r²SCAN+rVV10 gives a W atom (bonded to 6 F, and to N of the surface) of intact adsorbed WF6 on non-crystalline Si3N4 with 4.3 F and 4.3 NH terminations per nm² (coverage 0.86 × 10¹⁴ cm⁻²) (remark: one small patch, and a learned potential made the glass; the surface is metastable, as it has a lower form; at best metastable, as a reacted form is lower) a length of the shortest tungsten–fluorine bond of 1.85 Å, a length of the longest tungsten–fluorine bond of 1.90 Å, a distance from adsorbate W to the bonded surface N atom of 2.28 Å and a Δz above the uppermost heavy atom of the adsorbate-free surface of 1.2 Å.